First-principles data

triclinic Ba3Al4O9 (space group P-1), Al self-interstitial (Al_i) by r²SCAN with HSE06 band edges (remark: further charges may be stable) => emission FWHM at 300 K for hole capture in charge state +1 0.65 eV